Calculated properties

At the r²SCAN+rVV10 level, a-Nb2O5–SiO2–TiO2 (28.2 mol% Nb2O5, 43.6 mol% SiO2, 28.2 mol% TiO2) (remark: a learned potential made the glass) shows a density of 3.476 g/cm³, a Young's modulus of 68.092 GPa, a mean coordination of the cations of 4.921, a mean bond length of 1.842 Å and a formation energy of -2.951 eV/atom.